- Mg2Zn2SiN4 (Pbca, No. 61), no spin: r2SCAN meta-GGA ΔEf -0.7 eV atom⁻¹
- Ba2CuTaTe5 (P-1): r2SCAN meta-GGA ΔEf -1.0 eV atom⁻¹
- CsNiCoF6 (Imma, No. 74): r²SCAN+U ΔEf -2.5 eV atom⁻¹
- Zn3Fe2SiS8 (Aem2, No. 39): r2SCAN meta-GGA ΔEf -0.7 eV atom⁻¹
- VNiSi2 (I4/mmm, No. 139): r2SCAN meta-GGA ΔEf -0.2 eV atom⁻¹
- Ag2Zn3O4 (Pmmm, No. 47): r2SCAN meta-GGA ΔEf -1.1 eV atom⁻¹
- Ti2In4Sn (P4/mbm, No. 127): r2SCAN meta-GGA ΔEf -0.3 eV atom⁻¹
- BaCu4N2 (Cmmm): r2SCAN meta-GGA ΔEf -0.1 eV atom⁻¹
- Ti5MoAl2 (I4/mmm, No. 139): r2SCAN meta-GGA ΔEf -0.3 eV atom⁻¹
- MoZn3 (Pm-3m, No. 221): r2SCAN meta-GGA ΔEf -0.1 eV atom⁻¹
- Pd3Te2 (R32, No. 155): r2SCAN meta-GGA ΔEf -0.4 eV atom⁻¹
- SrTa3O4 (I4/mcm, No. 140): r2SCAN meta-GGA ΔEf -2.2 eV atom⁻¹
- BaV3Rh5 (P-1, No. 2): r2SCAN meta-GGA ΔEf -0.3 eV atom⁻¹
- Zr2TiN4 (P4122): r2SCAN meta-GGA ΔEf -1.7 eV atom⁻¹
- Pd3Se (Cmcm): r2SCAN meta-GGA ΔEf -0.2 eV atom⁻¹
- FeIn4Si5 (P3m1): r2SCAN meta-GGA ΔEf 0.0 eV atom⁻¹
- NiTi2V2N3 (P2_1/m, No. 11): r2SCAN meta-GGA ΔEf -1.3 eV atom⁻¹
- MgAlSb (P3m1, No. 156): r²SCAN+rVV10 ΔEf -0.3 eV atom⁻¹
- PtHg (P4/n, No. 85): r2SCAN meta-GGA ΔEf 0.0 eV atom⁻¹; vs measured: PtHg (P4/mmm): formation enthalpy -4.6 kcal/mol, or -0.0997 eV/atom
- AuSn2SiAs3 (Pc, No. 7): r²SCAN+rVV10 ΔEf -0.1 eV atom⁻¹
- Mg2Ta7V2Be32C26 (R3m, No. 160): r2SCAN meta-GGA ΔEf -0.3 eV atom⁻¹
- CsK6NaGe4Si4 (Pbca, No. 61): r2SCAN meta-GGA ΔEf -0.2 eV atom⁻¹
- V2AgAl (P4/nmm, No. 129): r2SCAN meta-GGA ΔEf -0.2 eV atom⁻¹
- SiTeSe (R-3m, No. 166): r²SCAN+rVV10 ΔEf -0.1 eV atom⁻¹